crystal	system	functional	remark	result
InGaZnO4 in a low-density amorphous state at 5.24 g/cm³	O atom (bonded to 2 In and 1 Ga at 1.87 to 2.13 Å), undefected host, quenched structure no. 7	r²SCAN with semicore states	such values missed their lab check; a learned potential made the glass	quadrupole coupling C_Q of ¹⁷O 3.45 MHz
amorphous In-Ga-Zn oxide (In:Ga:Zn = 5:1:3)	O atom (bonded to 2 In and 2 Zn; 3.28 Å from the defect) at an O vacancy holding one H (charge +1; as H on metal; the missing O was bonded to 2 In and 2 Zn; nearest metals Zn at 1.7 Å, In at 2.5 Å, In at 2.7 Å, Zn at 2.8 Å and Ga at 3.1 Å)	r²SCAN	such values missed their lab check; a learned potential made the glass; includes a lasting rearrangement of the glass	quadrupole coupling C_Q of ¹⁷O 3.22 MHz; field-gradient asymmetry η 0.42
amorphous In-Ga-Zn oxide (In:Ga:Zn = 1:1:4)	O atom (bonded to 1 In, 1 Ga and 2 Zn at 1.93 to 2.22 Å), defect-free, quenched sample 3	HSE06 on r²SCAN geometries	such values missed their lab check; a learned potential made the glass	quadrupole coupling C_Q of ¹⁷O -3.15 MHz
amorphous Ga-Zn oxide (Ga:Zn = 1:1)	O atom (bonded to 3 Ga; 3.09 Å from the defect) at interstitial H (charge +1; as a hydroxyl; nearest metals Ga at 2.4 Å, Ga at 2.4 Å, Ga at 2.9 Å, Ga at 3.1 Å and Ga at 3.7 Å)	LAK on r²SCAN geometries	such values missed their lab check; a learned potential made the glass	quadrupole coupling C_Q of ¹⁷O 5.26 MHz